[DFT-PBEsol] YVO4 (I41/amd): E_f = -3.13 eV/atom
[SevenNet-0 (machine-learned potential)] VW2 (C2/m): E_f = -0.18 eV/atom
[DFT-PBEsol] Bi3SbSi2O10 (P1): E_f = -1.89 eV/atom
[DFT-PBEsol] Sc-Ti-Fe-Re compound ScTiFe2Re2 (Imm2): E_f = -0.23 eV/atom
[DFT-r2SCAN] Sr-Mg-Zn-Ga compound SrMgZnGa2 (I-4m2): E_f = -0.39 eV/atom
[BEEF-vdW] TaZr2S5Se (P3m1): E_f = -1.24 eV/atom
[DFT-PBEsol] ordered In0.25Al0.5Ga0.25As0.5Sb0.5 (Pm): E_f = -0.20 eV/atom
[DFT-r2SCAN] ordered Zn0.5Hg0.5O (C2/c): E_f = -0.93 eV/atom
[DFT-PBEsol] Ba3Ti2SnO9 (P-3m1): E_f = -2.92 eV/atom
[vdW-DF-cx] ruthenium niobium nitride Ru3NbN4 (Pm-3m) (remark: doubtful: it includes the strain energy of another functional's geometry): E_f = -0.04 eV/atom
[DFT-r2SCAN] Lu2Si2O7 (C2/m): E_f = -3.49 eV/atom
[MS1] hafnium niobium carbide HfNb2C2 (Immm): E_f = -0.67 eV/atom